Computed values

1. 4H-SiC (P63mc), B on C's site next to B on C's site, 4H polytype, charge -1, spin 1/2, on the quasi-cubic site of C and the quasi-cubic site of C, about Cs symmetry, nucleus: C with 4 Si at 1.88 to 1.91 Å, 3.1 Å from the atom with the most spin, mean of 2 alike: DD-PBE0 on HSE06 geometries isotropic ¹³C hyperfine coupling constant 16.1 MHz, ¹³C anisotropic hyperfine parameter b (A∥ = a + 2b) 4.82 MHz, Voronoi spin population of the atom 0.046 electrons